amorphous In-Ga-Zn-O (In:Ga:Zn = 2:1:2), Ga atom (bonded to 4 O; 3.55 Å from the defect) (the higher in coupling of 2 such) at an O vacancy with one H 2.2 Å away (charge -1; as H on metal; the missing O was bonded to 2 In and 1 Zn; the metals nearest to the vacant site are Zn at 1.7 Å, In at 2.0 Å, In at 2.4 Å, Zn at 2.9 Å and Ga at 3.5 Å) | LAK on r2SCAN geometries (remark: such values missed their lab check; a learned potential made the glass; metals trap two of the electrons, and in HSE06 such forms are almost never as stable as charge +1) | ⁷¹Ga quadrupolar coupling constant C_Q 21.7 MHz
an O vacancy with added Cl near the interface of amorphous HfO2 on amorphous SiO2, 1.2 Å into the amorphous HfO2 from interface 1 | DFT-HSE06 (remark: one site in one model; a metastable level; the glass itself may hold the carrier; this method missed its lab check) | defect level (0/-1) above E_V of a-HfO2 4.70 eV
Si vacancy near the interface of a HfO2/SiO2 bilayer on Si0.75Ge0.25(001) strained to match Si, interface 4, lower (001) surface of Si0.75Ge0.25 adjoining SiO2: site 4.5 Å within Si0.75Ge0.25, bonded to 1 Ge + 3 Si | DFT-HSE06 (remark: one site in one model; one charge is only metastable; includes a wider rearrangement of the stack; not converged with the cell's size; this method missed its lab check) | +1/0 CTL relative to the Si0.75Ge0.25 VBM -0.06 eV | E_CBM(Si0.75Ge0.25) − ε(+1/0) 0.97 eV | defect level (+1/0) above E_V of a-HfO2 3.43 eV | E_C − E_t (+1/0, a-HfO2) 2.12 eV | defect level (+1/0) above E_V of a-SiO2 4.00 eV | E_C − E_t (+1/0, a-SiO2) 3.47 eV
product complex of the gas-phase protolysis Sc(Me-amd)Cp2 + HCl → ScCp2Cl + HMe-amd, singlet; HMe-amd: N,N'-dimethylacetamidine, Me-amd: N,N'-dimethylacetamidinate | ωB97X-D3(BJ) | r(H–N) for the bond made in the reaction 1.02 Å | MBO(H–N) for the bond formed during the reaction 0.90
Ge(110) covered with hydrogen except at the reacting site, band of the antisymmetric deformation of CH3 bonded to Si (2 modes per cell) at the reacting site after the step SiH3CH3(g) → SiH2CH3* + H* (at two bonded surface atoms (bare Ge and bare Ge)), cell area 1.4 nm² | r2SCAN+rVV10 (remark: not checked against measurements; the product may have lower forms) | integrated IR absorption intensity per cell, polarised along the surface normal 1.1 km/mol
the reaction MoO2F2* → MoO2F* + F* on Mo(110) precovered with 10.7 Si per nm², 1.12 nm² cell | harmonic transition-state theory on RPBE//rev-vdW-DF2 (remark: the surface itself rearranges; an adsorbed state may be short-lived; no saddle, as the path falls straight to the products; may be too fast, as any rise to the separated fragments isn't counted) | 200 °C forward rate constant, log10(k/s⁻¹) 13.0 | 300 °C forward rate constant, log10(k/s⁻¹) 13.1 | 400 °C forward rate constant, log10(k/s⁻¹) 13.1
V_Si near the interface of HfO2-capped SiO2 on Si(110), 2.7 Å into the Si from interface 4, the lower (110) face of Si against SiO2, at a site bonded to 4 Si | TASK (remark: one site in one model; a nearby site is lower; a lower state of another sort isn't counted; not converged with the cell's size; the same calculation in HSE06 missed its lab check) | defect effective U parameter centered on charge state +1 0.21 eV | defect effective U parameter centered on charge state 0 0.59 eV
4H-carborundum, vanadium-for-silicon substitution adjacent to a germanium-for-silicon substitution, 4H polytype, charge 0, spin 1/2, on the hexagonal site of Si and the quasi-cubic site of Si, about Cs symmetry, nucleus: V with 4 C at 1.95 to 1.98 Å, part of the defect and with the most spin | r2SCAN on HSE06 geometries (remark: transition-metal guests' couplings missed their lab check; the orbital term is left out, and may be large) | isotropic hyperfine constant a_iso of vanadium-51 -14.1 MHz | b(⁵¹V) (A_∥ = a + 2b) -82.0 MHz